With DFT-r2SCAN, we obtain for orthorhombic ScTiNi [Pnma] a lattice constant a of 6.275 Å, a lattice constant b of 4.335 Å, a lattice constant c of 7.380 Å, a density of 5.014 g/cm³ and a mean distance to the nearest neighbour of 2.409 Å.
Calculations on rhombohedral Sc2CF2 [R-3m] with r2SCAN+D3(BJ) yield a lattice constant a of 3.266 Å, a lattice constant c of 21.07 Å, a density of 3.582 g/cm³ and a mean distance to the nearest neighbour of 2.211 Å.